DFT results

With r2SCAN+rVV10, we obtain for Ta(NtBu)(NEt2)3 adsorbed on fluorinated monoclinic HfO2(-111), with 18.3 F per nm² (0.57 intact molecules per nm²) (remark: the surface is metastable, as it has a lower form; a bond of the surface opens) a shortest bond from adsorbate H to surface Hf of 2.25 Å, a shortest bond from adsorbate N to surface Hf of 2.14 Å, a largest change in Ta-N bond length on adsorption of 0.267 Å, a largest change in C-N bond length on adsorption of 0.052 Å and a largest change in C-H bond length on adsorption of 0.012 Å.